Computed values

## Ag2 Pd1 Sn1 [#6]
MACE-MPA-0 (machine-learned potential) results
volume per atom: 18.4 Å3/atom